DFT results

At the rev-vdW-DF2 level, the reaction MoH2Cp2* → MoH2(Cp)* + (Cp)* on Mo(110) precovered with 4.6 H per nm² (1.75 nm² cell) (remark: this method missed its lab check on clean surfaces' barriers; the clean surface was searched harder than the layer; the clean surface's value is doubtful) shows a ΔE<sub>a</sub>,app (covered − clean), with gas-phase reference states of 0.09 eV.